[GGA-PBEsol] Sc4As3Se in Cmmm: volume = 19.8 Å³ per atom
[HSE06 hybrid DFT] CaZn2Cu4 in I4/mmm (remark: doubtful: it includes the strain energy of another functional's geometry): formation energy = -0.12 eV per atom